DFT results

Ga diffusion along the Σ11 (113)[1-10] symmetric tilt grain boundary in fcc Cu | RPBE (remark: the same calculation in r2SCAN missed its lab check) | ΔE_seg (reference: most stable solute site in bulk Cu, negative = segregation favored): -0.08 eV